DFT results

When C40 TaSi2 (P6422) (+0.75% biaxial strain in the (0001) plane) is calculated with r2SCAN, the strain normal to the (0001) plane is -0.246 %.
We ran EAM (force field) on Mo2Co (I4/mcm) (-1.5% uniaxial strain along [110]) and found that its energy relative to the unstrained cell is 3.711 meV/atom and its uniaxial stress, positive in tension is -5.530 GPa.
We ran r2SCAN on Y₄TiN₅ (I4/m) and found that its density is 5.822 g/cm³, its mean distance to the nearest neighbour is 2.287 Å, its lattice constant a is 7.506 Å, its lattice constant c is 4.794 Å and its mean distance from the Ti site to its 6 nearest neighbours is 2.279 Å.
We ran HSE06+D3(BJ) on Ga₂O₃ (Pnma) (ε_[100] = +0.75%, uniaxial) and found that its calculated band gap is 3.29 eV. Experiment gives unstrained Ga2O3 (C2/m) a band gap of 4.8 eV.
When LaSc₃O₆ (Imm2) (+1% (010) biaxial strain) is calculated with mBJ (remark: doubtful), the mean electron effective mass is 7.00 electron masses.
We ran r2SCAN+D3(BJ) on CuS2C2O6Cl6 (P-1) and found that its density is 2.744 g/cm³, its mean distance to the nearest neighbour is 1.623 Å, its lattice constant a is 5.262 Å, its lattice constant b is 5.466 Å, its lattice constant c is 11.30 Å and its mean distance from the Cl site to its first shell of neighbours is 1.747 Å.
We ran PBEsol on MgSnF₆ (Fm3̄m) and found that its mean electron effective mass is 0.61 electron masses.
When CrAs2 (P-6m2) is calculated with SCAN, the formation energy is 0.03 eV per atom.
We ran r2SCAN-L on HgBe₄S₂Te₃ (R3m) and found that its calculated smallest direct gap is 0.155 eV.
When Pb₂Zr₃O₈ (C2/m) (+1.5% (010) biaxial strain, out-of-plane dimension fixed) is calculated with HSE06, the mean distance to the nearest neighbour is 2.127 Å, the shortest distance from O to its first shell of neighbours is 2.070 Å and the longest distance from O to its first shell of neighbours is 2.313 Å.
When BrI (Cmcm) is calculated with optPBE-vdW (remark: doubtful: it relaxed to a cell whose proportions differ from the given one's by over 8%), the volume is 39.3 Å³ per atom.
When Na₃Mn₂BiO₆ (C2) (+1.5% (001) biaxial strain) is calculated with MACE-MPA-0 (machine-learned potential), the energy relative to the unstrained cell is 4.108 meV/atom and the mean in-plane stress, positive in tension is 3.296 GPa.